Calculated properties

| Formula | Case | Method | Remark | Mixing enthalpy ΔH_mix with respect to GeSe and PbSe in the same 2D structure [meV/atom] |
|---|---|---|---|---|
| PbGe3Se4 | sheet | r2SCAN | doubtful: it includes the strain energy of another functional's geometry | 13.91 |